Relaxed structures from a DFT study of the aqueous equilibrium [Sc(H2O)7]³⁺ + Br⁻ ⇌ [ScBr(H2O)5]²⁺ + 2 H2O

They can include metastable forms and fragments. Learned potentials proposed many of the starting structures.

A dissolved species (1 Br, 12 H, 6 O and 1 Sc atoms, charge +2, singlet), relaxed in B3LYP-D4 in a continuum of water:
20
pbc="F F F"
Sc 0.378 -0.024 0.038
Br 2.949 -0.046 -0.267
O 0.191 0.105 -2.2
O -1.801 0.003 0.059
O 0.726 -1.429 1.746
O 0.313 2.148 -0.438
O 0.149 1.091 1.919
O 0.006 -2.046 -0.752
H -0.633 0.486 -2.55
H -0.066 -1.742 2.216
H 0.482 2.434 -1.35
H -0.337 -2.129 -1.657
H 0.155 0.633 2.775
H -2.293 0.813 0.274
H 0.758 2.795 0.135
H -0.427 1.867 2.017
H -2.324 -0.48 -0.602
H -0.404 -2.747 -0.22
H 0.909 0.489 -2.73
H 1.267 -2.221 1.589

A dissolved species (1 Br, 14 H, 7 O and 1 Sc atoms, charge +2, singlet), relaxed in B3LYP-D4 in a continuum of water:
23
pbc="F F F"
Sc -0.109 -0.163 -0.013
Br -1.545 -2.612 0.101
O 1.846 0.749 -0.726
O -0.606 1.272 -1.694
O 0.388 -1.209 -1.93
O -2.264 0.401 0.16
O -0.491 -0.469 2.203
O 1.509 -1.521 0.697
O 0.178 1.76 1.051
H 2.367 0.2 -1.335
H 2.468 1.053 -0.045
H 0.114 1.864 -1.965
H -1.404 1.819 -1.626
H 0.076 -0.755 -2.73
H 0.056 -2.121 -1.987
H -2.858 -0.275 0.526
H -2.473 1.234 0.615
H 0.275 -0.344 2.789
H -0.86 -1.339 2.431
H 1.252 -2.342 1.147
H 2.196 -1.77 0.057
H 0.336 2.562 0.526
H -0.451 2.007 1.749

A dissolved species (1 Br, 10 H, 5 O and 1 Sc atoms, charge +2, singlet), relaxed in B3LYP-D4 in a continuum of water:
17
pbc="F F F"
Sc 0.393 -0.172 -0.053
Br 2.742 -1.16 -0.29
O 0.495 1.069 -1.806
O -0.132 -1.211 1.744
O -0.473 -1.735 -1.215
O 1.107 1.463 1.119
O -1.583 0.681 0.112
H -2.18 0.574 0.87
H 0.418 0.712 -2.707
H -0.052 -2.537 -1.566
H -0.74 -1.969 1.769
H 0.505 2.103 1.536
H 1.066 1.854 -1.857
H -0.162 -0.785 2.617
H -1.432 -1.823 -1.352
H 1.976 1.565 1.541
H -1.95 1.373 -0.462

A dissolved species (1 Br, 12 H, 6 O and 1 Sc atoms, charge +2, singlet), relaxed in B3LYP-D4 in a continuum of water:
20
pbc="F F F"
Sc 0.37 -0.027 -0.008
Br 2.943 0.051 -0.169
O 0.08 0.215 -2.197
O -1.8 0.14 0.053
O 0.567 -1.578 1.595
O 0.392 2.2 -0.373
O 0.184 1.03 1.92
O 0.074 -2.031 -0.869
H 0.042 1.109 -2.574
H 1.028 -1.373 2.425
H -0.464 2.619 -0.567
H -0.218 -2.277 -1.761
H -0.25 0.649 2.7
H -2.383 -0.37 -0.533
H 1.029 2.591 -0.992
H -0.003 1.983 1.919
H -2.29 0.303 0.875
H 0.401 -2.836 -0.438
H 0.535 -0.337 -2.854
H -0.238 -2.062 1.848

A dissolved species (1 Br, 10 H, 5 O and 1 Sc atoms, charge +2, singlet), relaxed in B3LYP-D4 in a continuum of water:
17
pbc="F F F"
Sc 0.376 -0.19 -0.049
Br 2.716 -1.195 -0.298
O 0.481 1.046 -1.808
O -0.156 -1.242 1.737
O -0.517 -1.733 -1.216
O 1.119 1.429 1.121
O -1.587 0.701 0.134
H -2.123 0.659 0.943
H 0.433 0.677 -2.706
H -0.104 -2.531 -1.586
H -0.755 -2.007 1.759
H 0.547 2.116 1.504
H 1.054 1.831 -1.852
H -0.162 -0.839 2.621
H -1.474 -1.8 -1.37
H 2.024 1.593 1.432
H -1.874 1.482 -0.367

A dissolved species with 12 outer waters (1 Br, 34 H, 17 O and 1 Sc atoms, charge +2, singlet), relaxed in B3LYP-D4 in a continuum of water:
53
pbc="F F F"
Sc 0.607 -0.992 -0.05
Br 3.094 -1.919 -0.13
O 0.814 -0.066 -1.955
O 0.155 -1.79 1.868
O -0.098 -2.795 -0.922
O 1.344 0.789 0.868
O -1.371 -0.157 -0.06
H -1.92 -0.134 0.769
H 1.316 -0.482 -2.703
H 0.271 -3.166 -1.779
H -0.719 -2.238 2.022
H 0.719 1.556 1.031
H 0.888 0.922 -2.045
H 0.339 -1.181 2.641
H -1.081 -2.911 -0.926
H 2.2 1.161 0.523
H -1.513 0.72 -0.512
O -2.893 -0.187 2.174
H -3.833 -0.011 2.015
H -2.823 -1.156 2.343
O -1.63 2.292 -1.072
H -2.4 2.608 -1.567
H -0.832 2.486 -1.622
O 2.143 -1.309 -3.945
H 3.109 -1.283 -3.853
H 1.963 -1.001 -4.848
O 1.741 4.104 -0.072
H 2.602 3.799 0.256
H 1.091 3.768 0.581
O 0.893 -3.67 -3.199
H 1.405 -2.896 -3.53
H 1.545 -4.378 -3.084
O -2.77 -2.706 -0.606
H -3.471 -3.038 -1.188
H -2.774 -1.736 -0.696
O -0.311 2.813 1.329
H -0.765 2.522 2.155
H -0.965 2.731 0.602
O 0.828 0.021 3.698
H 1.375 0.451 3.016
H 0.042 0.613 3.77
O 0.849 2.604 -2.154
H 1.063 3.022 -3.001
H 1.264 3.167 -1.447
O -1.41 1.625 3.55
H -1.869 2.045 4.292
H -2.047 0.98 3.155
O -2.311 -2.846 2.104
H -2.59 -3.001 1.172
H -2.548 -3.639 2.608
O 3.725 1.468 -0.168
H 3.603 1.884 -1.037
H 3.957 0.542 -0.37

A dissolved species (1 Br, 12 H, 6 O and 1 Sc atoms, charge +2, singlet), relaxed in B3LYP-D4 in a continuum of water:
20
pbc="F F F"
Sc 0.119 -0.338 0.163
Br 0.735 -2.602 1.241
O -1.917 -1.194 -0.275
O -1.289 0.326 1.725
O 1.356 0.642 1.758
O -0.573 1.501 -0.778
O 2.099 0.168 -0.676
O 0.243 -1.133 -1.902
H 1.455 1.607 1.692
H -0.485 -1.655 -2.276
H 2.766 0.612 -0.128
H -1.162 1.136 2.246
H -2.012 -2.132 -0.508
H -0.09 1.924 -1.507
H 1.156 0.461 2.692
H -2.242 0.221 1.578
H -2.456 -0.703 -0.918
H 1.063 -1.509 -2.263
H 2.242 0.461 -1.591
H -1.006 2.207 -0.272

A dissolved species (1 Br, 14 H, 7 O and 1 Sc atoms, charge +2, singlet), relaxed in B3LYP-D4 in a continuum of water:
23
pbc="F F F"
Sc 0.144 -0.06 -0.129
Br 2.351 -0.969 -1.607
O 0.677 1.675 -1.473
O 1.022 -1.68 1.208
O 1.737 0.926 1.07
O -1.388 -0.68 1.352
O -0.806 1.808 0.768
O -0.543 -1.957 -1.122
O -1.683 0.396 -1.356
H 1.864 -2.048 0.889
H -0.403 2.647 0.493
H 2.628 0.539 1.076
H -2.227 -0.345 -1.668
H -1.472 -1.624 1.565
H -1.199 -2.497 -0.65
H 0.03 1.833 -2.182
H -0.873 1.848 1.736
H -2.291 -0.34 1.247
H 1.175 -1.434 2.136
H 1.538 1.581 -1.915
H 1.858 1.884 0.972
H 0.156 -2.565 -1.417
H -2.293 1.06 -0.996

A dissolved species (1 Br, 10 H, 5 O and 1 Sc atoms, charge +2, singlet), relaxed in B3LYP-D4 in a continuum of water:
17
pbc="F F F"
Sc -0.203 0.181 -0.392
Br -1.227 1.071 -2.563
O -2.093 -0.51 0.318
O 0.683 -0.551 1.435
O -0.461 1.995 0.722
O 1.745 0.808 -0.996
O 0.207 -1.791 -1.125
H 1.107 -1.416 1.559
H 2.023 1.165 -1.855
H -1.119 2.087 1.431
H 1.102 -2.09 -1.359
H -2.195 -1.028 1.134
H -0.292 -2.573 -0.835
H 0.842 -0.023 2.234
H 0.274 2.598 0.928
H 2.548 0.613 -0.484
H -2.943 -0.535 -0.153

A dissolved species (1 Br, 12 H, 6 O and 1 Sc atoms, charge +2, singlet), relaxed in B3LYP-D4 in a continuum of water:
20
pbc="F F F"
Sc 0.269 -0.192 -0.109
Br 1.776 -2.042 -1.092
O 1.683 0.204 1.55
O -1.071 1.25 0.804
O -1.642 -1.164 -0.612
O -0.182 0.399 -2.231
O 1.485 1.569 -0.637
O -0.236 -1.538 1.629
H 2.602 0.486 1.416
H 1.692 -0.466 2.254
H -0.82 2.163 1.017
H -2.037 1.223 0.718
H -2.022 -1.904 -0.112
H -2.043 -1.175 -1.495
H -0.297 -0.292 -2.904
H -0.924 1.016 -2.357
H 1.757 2.253 -0.003
H 1.313 2.013 -1.483
H -1.024 -1.302 2.146
H -0.279 -2.5 1.501

A dissolved species with 12 outer waters (1 Br, 34 H, 17 O and 1 Sc atoms, charge +2, singlet), relaxed in B3LYP-D4 in a continuum of water:
53
pbc="F F F"
Sc -0.508 0.129 -0.541
Br -1.561 0.348 -2.965
O -2.471 -0.195 0.216
O 0.273 -0.141 1.461
O -0.627 2.201 -0.082
O 1.448 0.47 -1.304
O -0.224 -1.972 -0.735
H 1.145 -0.617 1.543
H 1.868 -0.15 -1.961
H -1.29 2.44 0.639
H 0.683 -2.381 -0.729
H -2.493 -0.481 1.169
H -0.834 -2.56 -1.248
H 0.318 0.647 2.072
H 0.225 2.626 0.203
H 2.177 0.761 -0.694
H -3.104 -0.797 -0.279
O 0.402 -1.995 -4.432
H 0.104 -2.882 -4.174
H -0.255 -1.387 -4.036
O 2.315 -2.828 -0.731
H 2.546 -3.764 -0.823
H 2.58 -2.385 -1.576
O -2.169 2.714 1.988
H -2.393 3.667 2.102
H -1.421 2.541 2.598
O 2.557 -1.317 -2.956
H 1.834 -1.598 -3.578
H 3.323 -1.082 -3.503
O -2.011 -3.463 -2.098
H -2.045 -4.408 -1.878
H -1.917 -3.431 -3.065
O 2.685 -1.306 1.493
H 3.022 -1.796 2.258
H 2.656 -1.944 0.736
O 0.32 2.014 3.051
H 0.758 1.959 3.913
H 0.887 2.589 2.484
O -2.114 -0.95 2.773
H -2.292 -1.889 2.935
H -1.163 -0.904 2.55
O 3.366 1.117 0.461
H 3.298 0.258 0.945
H 4.279 1.186 0.144
O -2.877 5.382 2.206
H -3.231 5.627 3.076
H -2.137 5.994 2.065
O -4.055 -1.886 -1.059
H -4.541 -1.464 -1.784
H -3.404 -2.481 -1.497
O 1.659 3.182 0.991
H 2.385 2.537 0.814
H 2.027 4.066 0.845

A dissolved species with 12 outer waters (1 Br, 36 H, 18 O and 1 Sc atoms, charge +2, singlet), relaxed in B3LYP-D4 in a continuum of water:
56
pbc="F F F"
Sc 1.2 -0.202 0.222
Br 2.547 -2.195 -0.992
O 2.876 0.065 1.708
O 0.152 1.286 1.288
O -0.676 -1.254 -0.096
O 0.401 0.511 -1.726
O 2.558 1.34 -0.539
O 0.839 -1.466 2.084
H 3.16 0.989 1.9
H 2.587 -0.328 2.548
H 0.431 2.236 1.376
H -0.836 1.239 1.388
H -0.973 -2.044 0.418
H -1.16 -1.306 -0.954
H 0.35 -0.132 -2.47
H -0.495 0.924 -1.631
H 3.033 1.904 0.112
H 2.269 1.954 -1.266
H -0.064 -1.346 2.463
H 0.946 -2.441 1.972
O 1.081 -4.124 1.445
H 1.559 -4.775 1.983
H 1.618 -3.998 0.641
O 1.928 3.246 -2.34
H 1.072 3.576 -1.975
H 1.715 2.918 -3.227
O 0.447 -1.52 -3.587
H 0.759 -1.42 -4.499
H 1.144 -2.016 -3.115
O 0.882 3.853 1.366
H 0.44 4.071 0.506
H 0.444 4.395 2.04
O -0.365 4.034 -1.045
H -1.008 3.284 -1.085
H -0.855 4.822 -1.323
O -2.014 -1.782 -2.407
H -1.239 -1.749 -3.012
H -2.666 -1.163 -2.771
O -1.848 -1.35 2.832
H -2.165 -1.517 3.732
H -1.973 -2.192 2.334
O -2.494 0.922 1.448
H -2.407 0.077 1.957
H -3.003 1.524 2.012
O 3.381 2.739 1.648
H 2.574 3.304 1.626
H 4.14 3.328 1.774
O -1.943 1.772 -1.171
H -2.704 1.754 -1.77
H -2.265 1.426 -0.309
O -1.628 -3.495 1.159
H -0.761 -3.942 1.245
H -2.059 -3.846 0.34
O -2.714 -4.202 -1.245
H -3.674 -4.325 -1.274
H -2.544 -3.365 -1.737

A dissolved species with 12 outer waters (1 Br, 38 H, 19 O and 1 Sc atoms, charge +2, singlet), relaxed in B3LYP-D4 in a continuum of water:
59
pbc="F F F"
Sc 1.047 -0.256 -0.573
Br 3.362 -0.77 -2.166
O 1.387 1.568 -1.882
O 2.132 -1.655 0.872
O 2.641 0.994 0.577
O -0.36 -1.009 0.945
O -0.044 1.505 0.39
O 0.65 -2.292 -1.386
O -0.723 -0.155 -1.878
H 3.004 -2.069 0.676
H 0.451 2.351 0.318
H 3.548 0.783 0.302
H -1.12 -0.874 -2.434
H -0.227 -1.945 1.154
H -0.231 -2.648 -1.135
H 0.606 2.073 -2.239
H -0.224 1.399 1.361
H -1.331 -0.899 0.753
H 2.191 -1.28 1.775
H 1.985 1.397 -2.626
H 2.533 1.97 0.472
H 1.296 -3.034 -1.264
H -1.433 0.492 -1.704
O 2.353 -4.389 -1.114
H 3.138 -4.044 -0.636
H 1.978 -5.064 -0.529
O -2.472 1.759 -0.883
H -1.745 1.874 -0.233
H -3.216 2.35 -0.611
O -3.033 0.19 3.053
H -3.146 -0.48 3.744
H -2.1 0.495 3.138
O 2.018 0.044 3.11
H 2.382 0.581 2.372
H 2.654 0.124 3.837
O -2.011 -3.092 -0.808
H -2.338 -3.933 -0.455
H -2.462 -2.386 -0.297
O -4.601 3.319 -0.191
H -4.431 4.274 -0.234
H -4.89 3.165 0.722
O -1.895 -2.097 -3.345
H -2.108 -2.612 -2.533
H -2.75 -1.804 -3.696
O 4.416 -2.929 0.077
H 4.667 -2.321 -0.645
H 5.225 -3.112 0.579
O 1.788 3.578 0.392
H 1.982 4.103 -0.401
H 1.874 4.19 1.14
O -0.452 1.24 3.063
H -0.41 2.083 3.541
H 0.405 0.785 3.252
O -2.981 -0.734 0.48
H -2.973 0.088 -0.054
H -3.14 -0.439 1.411
O -0.75 2.963 -2.774
H -0.651 3.914 -2.612
H -1.466 2.67 -2.167

A dissolved species with 12 outer waters (1 Br, 38 H, 19 O and 1 Sc atoms, charge +2, singlet), relaxed in B3LYP-D4 in a continuum of water:
59
pbc="F F F"
Sc 0.414 0.833 0.444
Br 1.14 2.56 2.541
O 2.846 1.242 0.289
O -1.34 2.495 0.59
O -1.199 0.029 -0.785
O 0.765 2.378 -1.046
O -1.044 0.086 1.925
O 1.318 -0.866 1.493
O 1.387 -0.435 -1.175
H 3.351 0.405 0.408
H 3.059 1.796 1.059
H -0.935 3.274 1.007
H -1.621 2.782 -0.309
H -1.196 0.209 -1.757
H -2.143 -0.014 -0.494
H 0.01 2.765 -1.548
H 1.582 2.451 -1.589
H -1.896 0.542 2.079
H -1.209 -0.883 2.067
H 2.28 -1.055 1.337
H 1.126 -1.076 2.449
H 0.961 -1.296 -1.29
H 1.458 -0.063 -2.09
O 0.701 -1.69 3.969
H -0.179 -2.031 3.708
H 0.518 -0.986 4.61
O 3.096 -3.561 -0.504
H 2.143 -3.568 -0.254
H 3.103 -3.507 -1.472
O -3.795 -0.253 0.023
H -4.47 -0.036 -0.639
H -3.879 0.431 0.73
O 1.639 0.616 -3.686
H 2.092 0.051 -4.33
H 2.298 1.286 -3.397
O 3.864 -1.287 0.76
H 4.533 -1.502 1.426
H 3.69 -2.123 0.251
O -1.107 0.743 -3.411
H -1.572 0.269 -4.117
H -0.149 0.722 -3.643
O 0.436 -3.297 0.421
H 0.679 -2.393 0.724
H -0.129 -3.164 -0.356
O -1.503 -2.542 2.422
H -2.44 -2.646 2.12
H -0.96 -3.02 1.763
O -1.636 3.064 -2.093
H -1.613 2.307 -2.724
H -1.848 3.858 -2.605
O -3.436 1.532 2.018
H -2.846 2.172 1.56
H -3.922 2.022 2.697
O 3.229 2.312 -2.228
H 3.74 3.131 -2.304
H 3.403 1.952 -1.328
O -4.022 -2.65 1.383
H -4.75 -2.572 2.019
H -4.024 -1.799 0.882
